Calculated properties

We ran rigid-ion Morse (force field) on Sc2GeO5 [Cmc21] (remark: without LO-TO splitting) and found that its ω_max(Γ) is 1002 cm^-1. We ran DFT (PBEsol) on trigonal Cd2HgZn3S6 [P3m1] ((10-10)-plane biaxial strain: -2%) (remark: without LO-TO splitting) and found that its ω_max(Γ) is 346 cm^-1.